DFT results

MnPt6Cu (Fm-3m) | DFT (r2SCAN) | total magnetic moment per atom 0.00 Bohr magnetons per atom
In31CrTe16S32 (Cm) | r2SCAN+rVV10 (remark: the magnetic order is undecided) | total magnetic moment per atom 0.04 Bohr magnetons per atom
CsCrV2O7 (P2/c) | r2SCAN+rVV10 (remark: the magnetic order is undecided) | total magnetic moment per atom 0.27 Bohr magnetons per atom
KMnO2 (C2/m) | r2SCAN+U | total magnetic moment per atom 0.00 Bohr magnetons per atom
LuIn7Al24P32 (P-43m) | r2SCANh | total magnetic moment per atom 0.00 Bohr magnetons per atom
CrTi3Se8 (R-3m) | r2SCAN+rVV10 (remark: the magnetic order is undecided) | total magnetic moment per atom 0.00 Bohr magnetons per atom
NdRhGe2 (Cmcm) | DFT (r2SCAN) (remark: 4f moments left out) | total magnetic moment per atom 0.00 Bohr magnetons per atom
Ru5ZnSi4 (P4/mmm) | DFT (r2SCAN) | total magnetic moment per atom 0.00 Bohr magnetons per atom
CrB-type YbSi (Cmcm) | DFT (r2SCAN) | total magnetic moment per atom 0.00 Bohr magnetons per atom
ordered Hf0.5Zr0.5S3 (Pm) | r2SCAN+D4 | total magnetic moment per atom 0.00 Bohr magnetons per atom
IrBe15Sn16As32 (P1) | DFT (r2SCAN) | total magnetic moment per atom 0.00 Bohr magnetons per atom
Y3Zr2N4 (C2/m) | DFT (r2SCAN) | total magnetic moment per atom 0.00 Bohr magnetons per atom
Zr6CN2 (P42/mnm) | DFT (r2SCAN) | total magnetic moment per atom 0.00 Bohr magnetons per atom
TiTaSe (P4/nmm) | vdW-DF-cx | total magnetic moment per atom 0.00 Bohr magnetons per atom
Sc2Te5O13 (P-1) | r2SCAN+rVV10 | total magnetic moment per atom 0.00 Bohr magnetons per atom
Hg11Cd12CrO24 (Cm) | DFT (r2SCAN) (remark: the magnetic order is undecided) | total magnetic moment per atom 0.08 Bohr magnetons per atom